First-principles data

* intermetallic Fe7Ni2 (P-3m1, no. 164): MEAM (force field) lowest optical phonon at the zone centre (negative if imaginary) 107.8 cm⁻¹
* intermetallic Sc3ZrAu2 (P4/mmm, no. 123): MACE-MPA-0 (machine-learned potential) lowest optical phonon at the zone centre (negative if imaginary) 52.43 cm⁻¹
* C5H4Br2OS2 (C2/c), at 4 GPa: r2SCAN+D3(BJ) lowest optical phonon at the zone centre (negative if imaginary) 55.20 cm⁻¹
* intermetallic Nb3Zr3VBi2 (P-62m, no. 189): PET-OMat-S (machine-learned potential) lowest optical phonon at the zone centre (negative if imaginary) 67.30 cm⁻¹
* intermetallic Sc2RhCoGa4 (Amm2, no. 38): MACE-MPA-0 (machine-learned potential) lowest optical phonon at the zone centre (negative if imaginary) 83.91 cm⁻¹
* ruthenium iridium germanide (RuIr2Ge) (Fm-3m, no. 225): DFT-r2SCAN (remark: doubtful) lowest optical phonon at the zone centre (negative if imaginary) 89.40 cm⁻¹
* intermetallic NbIr2Co (Ama2, no. 40): DFT-PBEsol lowest optical phonon at the zone centre (negative if imaginary) 105.5 cm⁻¹
* strontium scandium oxide (SrSc2O4) (Ama2, no. 40): SevenNet-l3i5+D3(BJ) (machine-learned potential) lowest optical phonon at the zone centre (negative if imaginary) -49.99 cm⁻¹
* Ruddlesden-Popper Ba4O10Pb3: SevenNet-0 (machine-learned potential) lowest optical phonon at the zone centre (negative if imaginary) 39.29 cm⁻¹
* CdZn4Se5 (I4/mmm): PET-OMat-S (machine-learned potential) lowest optical phonon at the zone centre (negative if imaginary) -71.76 cm⁻¹
* potassium indium sulfide (KInS) (Cmcm, no. 63): DFT-PBEsol lowest optical phonon at the zone centre (negative if imaginary) 54.93 cm⁻¹
* intermetallic Ba4NiAu (C2/m, no. 12): DFT-PBEsol lowest optical phonon at the zone centre (negative if imaginary) 35.12 cm⁻¹
* intermetallic Ca2LiGa3Al4 (P-4m2, no. 115): PET-OMat-S (machine-learned potential) lowest optical phonon at the zone centre (negative if imaginary) 62.44 cm⁻¹
* GeO8Si2W (P3, no. 143): PET-OMAD-S (machine-learned potential) lowest optical phonon at the zone centre (negative if imaginary) -68.86 cm⁻¹
* intermetallic Ti3Ru2Al (P4/mmm, no. 123): DFT-HSE06 lowest optical phonon at the zone centre (negative if imaginary) 129.0 cm⁻¹
* Fe2Ga2Ir2NbZr (P-4m2, no. 115): MACE-MPA-0 (machine-learned potential) lowest optical phonon at the zone centre (negative if imaginary) 73.31 cm⁻¹
* rubidium barium cadmium selenide (Rb2BaCd2Se4) (C2/m, no. 12): PET-OMat-S (machine-learned potential) lowest optical phonon at the zone centre (negative if imaginary) 33.76 cm⁻¹
* cadmium tin magnesium telluride (CdSnMg2Te4) (I-4, no. 82): DFT-PBEsol lowest optical phonon at the zone centre (negative if imaginary) 28.38 cm⁻¹, onset of strong absorption (10 per μm) 1.599 eV, reflectance at 589 nm 27.03 %, refractive index at 589 nm 3.019, extinction coefficient at 589 nm 0.630, refractive index at 193 nm 1.195
* BiCa2K2Sb (P4mm, no. 99): PET-OMAD-S (machine-learned potential) lowest optical phonon at the zone centre (negative if imaginary) 52.11 cm⁻¹
* AgInAl5 (P4/mmm): PET-MAD-S 1.6 (machine-learned potential) lowest optical phonon at the zone centre (negative if imaginary) 43.45 cm⁻¹
* intermetallic IrGa4Al (I4/mcm, no. 140): PET-MAD-S 1.6 (machine-learned potential) lowest optical phonon at the zone centre (negative if imaginary) 81.91 cm⁻¹
* Al3Ga5S3Se5 (P3m1, no. 156): SevenNet-l3i5+D3(BJ) (machine-learned potential) lowest optical phonon at the zone centre (negative if imaginary) 10.08 cm⁻¹
* Al3As2BSb2 (Cmm2, no. 35): PET-OMat-S (machine-learned potential) lowest optical phonon at the zone centre (negative if imaginary) 76.94 cm⁻¹
* intermetallic TiTaNb3 (Fmm2, no. 42): MACE-MPA-0 (machine-learned potential) lowest optical phonon at the zone centre (negative if imaginary) 31.75 cm⁻¹
* Cs2USe4 (I4/mmm): DFT-PBEsol lowest optical phonon at the zone centre (negative if imaginary) 43.15 cm⁻¹
* intermetallic La6Pt2Au (P-31m, no. 162): vdW-DF3-opt1 lowest optical phonon at the zone centre (negative if imaginary) 22.88 cm⁻¹
* C2H6N10O2 (P-1, no. 2), external pressure of 4 GPa: HSE06+D3(BJ) lowest optical phonon at the zone centre (negative if imaginary) 71.68 cm⁻¹
* Ni3Al3Si (R-3m): PET-OMat-S (machine-learned potential) lowest optical phonon at the zone centre (negative if imaginary) 88.31 cm⁻¹
* Ir3GaB (R-3m): MACE-MPA-0 (machine-learned potential) lowest optical phonon at the zone centre (negative if imaginary) 29.70 cm⁻¹
* lutetium iron gallium carbide (Lu2FeGaC) (P4/mmm, no. 123): DFT-HSE06 lowest optical phonon at the zone centre (negative if imaginary) 44.57 cm⁻¹
* intermetallic Ta4IrRhCo2 (Amm2, no. 38): MACE-MPA-0 (machine-learned potential) lowest optical phonon at the zone centre (negative if imaginary) -51.28 cm⁻¹
* intermetallic MoWCr10 (P-1, no. 2): DFT-PBEsol lowest optical phonon at the zone centre (negative if imaginary) 154.4 cm⁻¹